| compound | case | theory | remark | result |
|---|---|---|---|---|
| α-gallium mononitride | manganese-nitrogen pair (Mn_Ga–N_i), charge -1, spin 2, about Cs symmetry, nucleus: Ga with 4 N at 1.85 to 1.94 Å, 3.36 Å from the atom with the most spin, mean of 2 alike | HSE06 | - | ⁶⁹Ga nuclear quadrupole coupling eQV_zz/h -15.9 MHz; electric field gradient asymmetry parameter 0.42; atomic spin population (Voronoi partitioning) 0.002 electrons; s-orbital spin population in the atom's PAW sphere 0.003 electrons; l = 1 component of the spin population in the atom's PAW sphere 0.003 electrons; d-orbital spin population in the atom's PAW sphere -0.002 electrons |
| β-gallium sesquioxide | aluminum-iron pair (Al_Ga–Fe_Ga), charge +1, spin 2, on the Ga site with 6 O at a mean 2.00 Å and the Ga site with 6 O at a mean 2.00 Å, about C1 symmetry, nucleus: Ga with 4 O at 1.82 to 1.90 Å, 3.29 Å from the atom with the most spin | DD-PBE0 on HSE06 geometries | the ground state is unsure | ⁶⁹Ga nuclear quadrupole coupling eQV_zz/h 21.1 MHz; atomic spin population (Voronoi partitioning) 0.005 electrons |